p-OSG (SiCOH) with 2 CH3 per 3 Si (cell composition Si₂₇C₁₈O₄₅H₅₄), reaction Si-O + HCl → Si-Cl + H-O of one molecule with one Si-O bond, for the bond with the lowest-lying transition state identified by PBE0-D3(BJ) on r2SCAN+rVV10 geometries (remark: barely checked against measurements; the glass is a bond-switching model; probably about 0.2 eV too low, to judge by coupled cluster on molecules; a higher saddle may lie on the way) -> ΔE‡ relative to the molecule's lowest minimum beside the bond 1.27 eV
single gas-phase pair of neutral Ne and Sr atoms, lowest state found, referenced to the free atoms by scalar-relativistic PBE0 (remark: not checked against measurements) -> E_int at R = 0.5 Å 801.8 eV, E_int at R = 0.6 Å 468.1 eV, E_int at R = 0.7 Å 274.6 eV, E_int at R = 0.8 Å 165.3 eV, E_int at R = 0.9 Å 104.3 eV, E_int at R = 1 Å 68.71 eV
SiO2 on Si(001) (model 2), O atom (bonded to 2 Si at 1.64 Å with an angle of 158°; 3.9 Å from the defect's centre; 2.5 Å into the amorphous SiO2 from the interface) at a regular Si-Si bond with added H and OH (charge 0; 0.6 Å into the Si from the interface) in a stack by PBEsol ΔSCF on HSE06 geometries (remark: atoms' shifts narrowly missed their lab check; one small model of the interface) -> O 1s CLS vs. mean BE inside defect-free a-SiO₂ 0.22 eV, oxygen 1s chemical shift excluding final-state screening, referred to the average photoemission line inside the amorphous SiO₂ film without the defect 0.56 eV, final-state contribution to the O 1s core-level shift relative to the mean line inside defect-free amorphous SiO₂ -0.34 eV
indium gallium zinc oxide (ZnInGaO₄) (#160), gold-on-zinc substitution, ordered cell, q = +1, no phonon-electron scattering, n_def = 1e20 cm⁻³, isotropic average by PBEsol (partly with r2SCAN force constants) + T-matrix and Boltzmann transport (remark: the same calculation in r2SCAN missed its lab check on dopants that give free carriers; the defect's scattering is probably a little low; the real, disordered material conducts heat much less well; probably a little high, from the phonon mesh) -> drop in κ_lat at T = 300 K 29 %, increase in thermal resistivity at 300 K 18 m K/kW
Mo in place of one Ta atom 0.8 Å below the Si-terminated TaSi2(10-12) surface by BEEF-vdW on rescaled rev-vdW-DF2 geometries (remark: the same calculation in rev-vdW-DF2 missed its lab check on pure metals) -> ΔE_sub (Mo from Mo(s), Ta to Ta(s)) -0.11 eV, segregation energy relative to the equivalent site 4.2 Å below the surface (negative if this site is favored) -0.25 eV
InF₃ surface with (011̄2) orientation, reaction In* + 3 F* + 2 Hhfac(g) → In vacancy + InF(hfac)2(g) + 2 HF(g) at a top In atom (originally bonded to 6 F), 1.17 nm² surface cell by HSE06-D3(BJ)//r2SCAN+rVV10 (remark: r2SCAN+rVV10 missed its lab check on which materials etch) -> overall ΔE per removed atom 3.57 eV
amorphous HfO2 with 6.7 OH per nm², carrying the product of O-H* + RuO4 → O-RuO3(OH)*, reaction RuO3(OH)* + H2 → RuHO2(OH)2*, 1.19 nm² supercell by r2SCAN+rVV10 (remark: not checked against measurements; one patch of a glass that a learned potential made; other bonds change too) -> energy change of reaction from isolated reactants to adsorbed products -0.25 eV
amorphous oxide with a metal composition of In:Ga:Zn = 4:2:3, Zn atom (bonded to 4 O at 1.94 to 2.06 Å), sample 3, generated by quenching, no defect introduced by r2SCAN with semicore states (remark: such values missed their lab check; a learned potential made the glass) -> ⁶⁷Zn quadrupole coupling C_Q (eQV_zz/h) 29.3 MHz
conversion of hexafluoroacetylacetonate and H₂O to hexafluoroacetylacetone (enol) and OH on ruthenium (0001) (all species adsorbed), Hhfac: hexafluoroacetylacetone (enol), hfac: hexafluoroacetylacetonate by harmonic transition-state theory on RPBE//rev-vdW-DF2 -> base-10 logarithm of the per-site reverse rate constant in s⁻¹ at 300 °C and unit coverages 11.9
V_O near the a-HfO₂/a-InGaZn₄O₇ interface, 1.8 Å into the amorphous InGaZn4O7 from interface 1, total charge +1, reaction: H in the O vacancy → the vacancy + H on a nearby anion by HSE06 hybrid DFT (remark: one path at one site in one model; the products have a lower arrangement; not checked against measurements) -> reaction energy 0.30 eV
the reaction IrF6(g) + 3/4 Si2H6(g) → Ir(s) + 3/2 SiF4(g) + 9/4 H2(g) by ωB97M-V with measured sublimation enthalpies (remark: this method missed its lab check) -> enthalpy change of the reaction at 298 K -15.69 eV
α-cristobalite SiO₂(101) with a single-silanol density of 4.9 nm⁻², band of the symmetric C-H stretch of CH3 bonded to O (3 modes per cell) at the reacting site after the step O-H* + Hf(OMe)4 → O-Hf(OMe)3* + MeOH, cell area 1.6 nm² by rev-vdW-DF2 (remark: such values missed their lab check in r2SCAN+rVV10; the product may have lower forms) -> harmonic vibrational frequency (intensity-weighted average) 2908 cm^-1
wurtzite aluminum nitride (#186), chlorine-on-nitrogen substitution, charge +2, defect conc. 1E20 cm-3, w/o free-carrier scattering by r2SCAN + T-matrix and Boltzmann transport (remark: this method missed its lab check on dopants that give free carriers; the defect's scattering is probably a little low) -> average phonon-defect relaxation rate 1/τ at 2 THz, force-constant change only 0.18 ns⁻¹, average phonon-defect relaxation rate 1/τ at 3 THz, force-constant change only 1.2 ns⁻¹, average phonon-defect relaxation rate 1/τ at 4 THz, force-constant change only 5.6 ns⁻¹, average phonon-defect relaxation rate 1/τ at 6 THz, force-constant change only 94 ns⁻¹, average phonon-defect relaxation rate 1/τ at 8 THz, force-constant change only 130 ns⁻¹, average phonon-defect relaxation rate 1/τ at 12 THz, force-constant change only 120 ns⁻¹
an isolated pair of neutral In and Re atoms, lowest electronic state found, classical scattering by the repulsive part of the potential, by centre-of-mass energy by scalar-relativistic r2SCAN (remark: not checked against measurements) -> transport cross-section σ_tr at E = 100 eV 5.54 Å², transport cross-section σ_tr at E = 300 eV 3.57 Å², transport cross-section σ_tr at E = 1000 eV 2.06 Å², transport cross-section σ_tr at E = 3000 eV 1.17 Å²
amorphous In-Ga-Zn oxide (In:Ga:Zn = 1:4:1), O atom (bonded to 2 Ga and 1 Zn; 2.56 Å from the defect) at an O vacancy holding one H (charge -1; as H on metal; the missing O was bonded to 1 In and 2 Ga; nearest metals Ga at 1.4 Å, In at 1.9 Å, Ga at 2.1 Å, In at 3.4 Å and Ga at 3.5 Å) by HSE06 on r2SCAN geometries (remark: such values missed their lab check; a learned potential made the glass; metals trap two of the electrons, and in HSE06 such forms are almost never as stable as charge +1; the sign means little, as η is near 1) -> C_Q(¹⁷O) -4.12 MHz
Mo(N(CH3)2) adsorbed on Mo/Si-terminated tetragonal MoSi2(110) by r2SCAN+rVV10//rev-vdW-DF2 (remark: the same calculation in rev-vdW-DF2 missed its lab check) -> E_form using solid Mo and CH₄, NH₃ and H₂ gases as references 2.64 eV